- Ta2NbN3 [P-6m2], +1.6% uniaxial strain along [1-100], other dimensions held: GGA-PBE DOS near EF (about ±0.2 eV) 0.054 states/eV per atom, strain-induced change in total energy 5.174 meV/atom, σ (uniaxial, tension positive) 9.370 GPa
- Ag3Pt [Pm-3m], +1.5% biaxial strain in the (001) plane: PW91 (remark: doubtful) DOS near EF (about ±0.2 eV) 0.274 states/eV per atom
- CrAsSe4, freestanding sheet, ε_biax = -1.5% in plane: DFT-LDA DOS near EF (about ±0.2 eV) 0.526 states/eV per atom, degree of spin polarisation around EF 43.73 %, highest spin magnetic moment among all atomic sites 2.007 μ_B, strain-induced change in total energy 5.066 meV/atom, average in-plane stress (tensile positive) -1.558 N/m
- CsTiOSe [Pmm2], on the lattice of RbTiOSe: GGA-PBEsol DOS near EF (about ±0.2 eV) 0.530 states/eV per atom, average band velocity magnitude at EF 2.055 10⁵ m/s, degree of spin polarisation around EF 81.32 %, highest spin magnetic moment among all atomic sites 0.639 μ_B
- Nb2Si3C5 [No. 160], under uniaxial strain of +1% in the [0001] direction: GGA-PBE DOS near EF (about ±0.2 eV) 0.397 states/eV per atom
- PdReTe4 [No. 164], at 1.5 gigapascals: DFT-LDA DOS near EF (about ±0.2 eV) 0.892 states/eV per atom
- Fe5Rh4Ni [No. 83]: AM05 DOS near EF (about ±0.2 eV) 1.188 states/eV per atom, degree of spin polarisation around EF -80.01 %, highest spin magnetic moment among all atomic sites 3.161 μ_B
- dinickel germanide [No. 194], lattice parameters set to Ni2Si values: GGA-PBEsol (remark: doubtful: the average over energy may be far from the value at the Fermi level itself, and can even change the other way) DOS near EF (about ±0.2 eV) 0.547 states/eV per atom
- TiCo [No. 221]: vdW-DF-cx DOS near EF (about ±0.2 eV) 1.240 states/eV per atom, average band velocity magnitude at EF 3.200 10⁵ m/s, degree of spin polarisation around EF 0.81 %, highest spin magnetic moment among all atomic sites 0.584 μ_B
- Ba2NbSnO6 [P4/mmm], -0.75% biaxial strain in the (001) plane: revPBE (remark: doubtful) DOS near EF (about ±0.2 eV) 0.135 states/eV per atom
- rubidium [No. 141]: DFT-LDA DOS near EF (about ±0.2 eV) 0.867 states/eV per atom, average band velocity magnitude at EF 6.300 10⁵ m/s
- ilmenite TiFeO3 [No. 148]: GGA-PBE DOS near EF (about ±0.2 eV) 0.395 states/eV per atom, degree of spin polarisation around EF -100 %, highest spin magnetic moment among all atomic sites 3.499 μ_B; vs measured: ordered moment 4 μB (for Fe, approximate, neutron diffraction)
- MnAu2 [I4/mmm], +2.4% biaxial strain in the (001) plane: optB86b-vdW DOS near EF (about ±0.2 eV) 0.355 states/eV per atom, average band velocity magnitude at EF 7.415 10⁵ m/s, degree of spin polarisation around EF -11.04 %, highest spin magnetic moment among all atomic sites 3.806 μ_B, strain-induced change in total energy 7.393 meV/atom, avg. in-plane stress (+ = tension) 3.165 GPa; vs measured: unstrained MnAu2 (CaC2 type, I4/mmm): ordered moment 3 μB (for Mn)
- AuBi8Sb [No. 21]: SCAN DOS near EF (about ±0.2 eV) 0.554 states/eV per atom
- hafnium nitride [No. 194]: DFT-LDA DOS near EF (about ±0.2 eV) 0.247 states/eV per atom
- Sr2HfLaO6 [No. 225]: GGA-PBE DOS near EF (about ±0.2 eV) 0.612 states/eV per atom